Q: What does MACE-MPA-0 (machine-learned potential) give for As1 Ga1 N2 [P3m1]?
A: The elastic modulus C11 is 179.0 GPa, the elastic modulus C12 is 108.9 GPa, the elastic modulus C13 is 10.70 GPa, the elastic modulus C33 is 45.20 GPa and the elastic modulus C44 is -14.45 GPa.

Task: estimate the PET-OMAD-S (machine-learned potential) result for B1 N2 Sc1 [P3m1].
Answer: elastic modulus C11 -777.8 GPa, elastic modulus C12 1078 GPa, elastic modulus C13 147.1 GPa, elastic modulus C33 365.3 GPa and elastic modulus C44 -419.3 GPa

Q: What does PET-OMat-S (machine-learned potential) give for Au1 Ni1 Rh1 Zn1 [F4̄3m]?
A: The elastic modulus C11 is 154.7 GPa, the elastic modulus C12 is 169.9 GPa and the elastic modulus C44 is 90.65 GPa.

Q: What does PET-OMat-S (machine-learned potential) give for ordered GaTe₀.₅S₀.₅ [R3̄m]?
A: The elastic modulus C11 is 66.81 GPa, the elastic modulus C12 is 42.18 GPa, the elastic modulus C13 is 43.71 GPa, the elastic modulus C33 is 68.88 GPa and the elastic modulus C44 is 9.94 GPa.

Task: estimate the CHGNet 0.3.0 (machine-learned potential) result for gold diantimonide [Fm3̄m] (using the AuGa₂ cell parameters).
Answer: elastic modulus C11 237.3 GPa, elastic modulus C12 190.5 GPa and elastic modulus C44 -0.40 GPa

Q: What does PET-MAD-S 1.6 (machine-learned potential) give for Ge1 Pb2 [Fm3̄m]?
A: The elastic modulus C11 is 50.77 GPa, the elastic modulus C12 is 37.23 GPa and the elastic modulus C44 is -4.11 GPa.

Task: estimate the PBEsol result for titanium(III) nitride [Fm3̄m] (using the ZrN cell parameters) (remark: doubtful).
Answer: elastic modulus C11 152.4 GPa

Task: estimate the PBEsol result for Ba1 F4 Hg1 [R3̄m].
Answer: elastic modulus C11 79.19 GPa, elastic modulus C12 79.43 GPa, elastic modulus C13 66.28 GPa, elastic modulus C33 109.1 GPa and elastic modulus C44 23.39 GPa